Computed values

TASK on r2SCAN+rVV10 geometries gives a shorted capacitor of polar (Pca21) Hf0.5Zr0.5O2 (001) between Hf-ended HfN(111) electrodes (8 cation planes thick, ordered alloy, rock-salt HfN strained to fit the film, abrupt single-domain model, polarization counted from cubic fluorite) (remark: the same calculation in r2SCAN+rVV10 missed its lab check; the electrode is strained by up to 5.3%; includes any change in the interface's bonding) an electron barrier with polarization pointing away from the electrode minus that with it pointing toward the electrode of 0.39 eV.
transition-state theory on rev-vdW-DF2//r2SCAN+rVV10 (no better than guessing on published processes) predicts that the initial uptake of Mo(CO)6 with no inhibitor on Mo(110) (bare) vs. AlN(0001) (top Al atoms: 75% NH$_{2}$, 25% NH$_{3}$) (precursor pressure of 10 Pa) (remark: this method missed its lab check on sticking probabilities; first steps on ideal surfaces, not a film's selectivity; this approach missed its lab check on selectivity; uptake on Mo(110) may be too high) has a log10 of the relative uptake rate on Mo(110) versus AlN at 150 °C of 17.5, a log10 of the relative uptake rate on Mo(110) versus AlN at 250 °C of 14.8 and a log10 of the relative uptake rate on Mo(110) versus AlN at 350 °C of 13.0.